DFT results

Compound & Space group & Case & Functional & Result & observed \\
\hline
orthorhombic TaSi & Pnma & +1% strain along [001], no Poisson relaxation & HSE06 hybrid DFT & lowest optical phonon at the zone centre (negative if imaginary) 97.98 cm⁻¹ & - \\
chalcopyrite copper aluminium diselenide & - & +2% biaxial strain parallel to (100) & r2SCAN meta-GGA & lowest optical phonon at the zone centre (negative if imaginary) 65.52 cm⁻¹; mean electronic relative permittivity 7.004; long-wavelength refractive index (mean over directions) 2.647 & unstrained CuAlSe2 (chalcopyrite, I-42d): electronic permittivity = 6.3 (from refractive index squared), refractive index = 2.6 \\
Na2MnSnCl6 & R3 & - & HISS & lowest optical phonon at the zone centre (negative if imaginary) 74.38 cm⁻¹ & - \\
rhombohedral MgHgS2 & R-3m & - & DFT (PBEsol) & lowest optical phonon at the zone centre (negative if imaginary) 84.31 cm⁻¹; mean electronic relative permittivity 6.051; long-wavelength refractive index (mean over directions) 2.460 & - \\
rhombohedral Mg2BiSbO6 & R-3 & - & SevenNet-0 (machine-learned potential) & lowest optical phonon at the zone centre (negative if imaginary) 92.51 cm⁻¹ & - \\
monoclinic B2Cl3I3 & Pm & external pressure of 1.5 GPa & rVV10 & lowest optical phonon at the zone centre (negative if imaginary) 32.58 cm⁻¹ & - \\
B20 cobalt monosilicide & P213 & +3% strain along [111], no Poisson relaxation & GFN1-xTB (tight binding) & lowest optical phonon at the zone centre (negative if imaginary) 152.2 cm⁻¹ & - \\
trigonal ScHf3O2S2 & P3m1 & - & DFT (PBEsol) & lowest optical phonon at the zone centre (negative if imaginary) 64.32 cm⁻¹ & - \\
tetragonal InGa2AlAs4 & I-4 & - & PET-OMat-S+D3(BJ) (machine-learned potential) & lowest optical phonon at the zone centre (negative if imaginary) 57.57 cm⁻¹ & - \\
tetragonal Cs5AuI4 & I4/mmm & - & r2SCAN+D3(BJ) & lowest optical phonon at the zone centre (negative if imaginary) 10.34 cm⁻¹; mean electronic relative permittivity 2.819; long-wavelength refractive index (mean over directions) 1.679; birefringence (extraordinary less ordinary index) -0.002 & - \\
ScWN3 & Pm & - & DFT (PBEsol) & lowest optical phonon at the zone centre (negative if imaginary) 128.0 cm⁻¹ & - \\
Mg4S2SeTe & I-42m & - & MACE-MPA-0 (machine-learned potential) & lowest optical phonon at the zone centre (negative if imaginary) 85.01 cm⁻¹ & - \\
cubic RhSn2 & Fm-3m & +2% biaxial strain parallel to (001) & PET-MAD-S 1.6 (machine-learned potential) & lowest optical phonon at the zone centre (negative if imaginary) 131.7 cm⁻¹ & - \\
monoclinic Bi4As2TeSe3 & Cm & - & DFT (PBEsol) & lowest optical phonon at the zone centre (negative if imaginary) 33.08 cm⁻¹ & - \\
Ga3AlN4 & R3m & -1.6% uniaxial strain along [11-20] & PET-OMat-S (machine-learned potential) & lowest optical phonon at the zone centre (negative if imaginary) 104.0 cm⁻¹ & - \\
hexagonal RbScTe2 & P63/mmc & - & DFT (PBEsol) & lowest optical phonon at the zone centre (negative if imaginary) 32.33 cm⁻¹ & - \\